Within PBEsol, the band of the Si-O stretch of O bonded to Al and Si (mixed with the Al-O stretch of O bonded to Al and Si; one mode per cell) at the reacting site before the step Al-O-H* + Hf(NMe2)4 → Al-O-Hf(NMe2)3* + HNMe2 (earlier: AlMe3 monomer binds at O-H and loses Me as CH4, then H2O replaces the grafted group's Me with OH, releasing CH4 (twice)) on α-cristobalite SiO2(101) with 4.9 single silanols per nm² (1.6 nm² cell) is found to have a ⟨d⟩ of the stretching bonds of 1.596 angstrom.
Ag_Mg in cubic magnesium oxide (Fm-3m) (total spin moment of 1 μB in the 0 charge state and 0 μB in the -1 charge state) was studied in r2SCAN (remark: from an extrapolated curve; such barriers missed their lab check, and real ones can be far lower), where its height of the crossing point above the initial-state minimum in the configuration coordinate diagram, hole capture at q = -1 equals 0.30 eV.
Within PBEsol ΔSCF on r2SCAN+rVV10 geometries, a surface Ti atom (bonded to 5 O, and to F of the adsorbate; 0.8 Å below the adsorbate-free surface's top heavy atom; one of 2 alike) beside intact adsorbed hexafluorobutadiene on bare anatase TiO2(101) (coverage 0.86 per nm²) (remark: its lab check passed, but had no case like this; at best metastable, as a reacted form is lower; less sure, as electrons probably drifted into a level that the hole pulls down; less sure for a transition metal in a compound) is found to have a ΔBE(Ti 2p3/2) vs. the substrate peak of -0.08 eV.
tetragonal niobium trialuminide (I4/mmm) (D0₂₂, equal triaxial tension) was studied in RPBE, where its negative pressure −P at an average linear strain of 0.8% equals 2.77 GPa, its negative pressure −P at an average linear strain of 2% equals 6.40 GPa, its negative pressure −P at an average linear strain of 4% equals 11.2 GPa, its negative pressure −P at an average linear strain of 6% equals 14.8 GPa, its negative pressure −P at an average linear strain of 8% equals 17.3 GPa and its negative pressure −P at an average linear strain of 10% equals 19.0 GPa.
C migration by the interstitial mechanism in TaSi2 (P6222) (in the fastest direction, along [001]) was studied in RPBE + harmonic transition-state theory on rescaled r2SCAN geometries and vibrations (remark: not checked against measurements; most of the impurity would be trapped at vacancies, so a measured diffusivity would be lower), where its log10 of the diffusion coefficient in m²/s at 100 °C equals -15.3, its log10 of the diffusion coefficient in m²/s at 400 °C equals -11.1, its log10 of the diffusion coefficient in m²/s at 800 °C equals -9.1, its diffusion activation energy Q (from the slope of the Arrhenius plot at 400 °C) equals 0.70 eV and its log₁₀[D₀/(m² s⁻¹)] at 400 °C equals -5.8.
Cr on B's site in BN (F-43m) (charge -1, spin 2, about Cs symmetry, nucleus: Cr with 4 N at 1.84 to 1.87 Å, part of the defect and with the most spin) was studied in PBEsol on HSE06 geometries (remark: transition-metal guests' couplings missed their lab check; the orbital term is left out, and may be large), where its isotropic ⁵³Cr hyperfine coupling constant equals 13.3 MHz and its b(⁵³Cr) (hyperfine convention A∥ = a_iso + 2b) equals 4.84 MHz.
Interstitial S diffusion in theta-alumina (path: the lowest for long-range travel along one line, charge -2) was studied in r2SCAN (remark: not checked against measurements), where its migration energy barrier equals 1.75 eV, its pressure derivative of the migration barrier, dE_m/dP equals 1.8 Å3, its dE_m/dε for in-plane biaxial strain, (001) plane (ε > 0 in tension) equals -204 meV/% and its strain derivative of the migration barrier for uniaxial stress along [100] (tensile strain positive) equals -181 meV/%.
Within r2SCAN+rVV10, the ligand transfer F* + B(CH3)3 → CH3* + BF(CH3)2, which hands CH3 to a top Zr atom (originally bonded to 5 F and 3 O) on fluorinated m-ZrO₂(-111), F areal density 18.0 × 10¹⁴ cm⁻² (in-plane supercell area: 1.33 nm2) (remark: the starting site has a lower form; the surface is metastable, as it has a lower form) is found to have a ΔE_ZPE for the barrier measured from the adsorbed state of 0.04 eV, a ZPE(TS) − ZPE(separated reactants) of 0.07 eV, a ZPE correction to the adsorption energy before reaction of 0.04 eV and a zero-point energy correction to the reaction energy, from separated reactants to separated products of -0.01 eV.